{"formula": "hexagonal lanthana", "sg": "P-3m1", "case": "Zr dopant on a La site next to a N dopant on an O site, charge +1, spin 1/2, on the O site with 6 La at a mean 2.73 Å, about C1 symmetry, nucleus: La with 7 O at 2.35 to 2.79 Å, 4.85 Å from the atom with the most spin", "xc": "HSE06", "remark": "this charge is never the stable one; the isotropic part lacks core polarization", "principal ¹³⁹La hyperfine value (smallest in size) [MHz]": 7.97, "principal ¹³⁹La hyperfine value (middle in size) [MHz]": 8.16, "principal ¹³⁹La hyperfine value (largest in size) [MHz]": 12.3}